DFT results

Cu₂HgBrCl₂I (space group P1, No. 1), +1.6% biaxial strain parallel to (001) / optB88-vdW / calculated band gap: 0.37 eV
WNb₃Si₃Ge (space group Pm, No. 6) / HSE06 / calculated band gap: 0.00 eV